First-principles data

With HSE, we obtain for tetragonal In2GaAlS4 (I-4, tetragonal) an atomic volume of 25.1 Å³/atom.
With GGA-PBEsol, we obtain for tetragonal Cs2InF5 (P4/mmm, tetragonal) (+1.5% isotropic strain within the (001) plane) an atomic volume of 23.7 Å³/atom.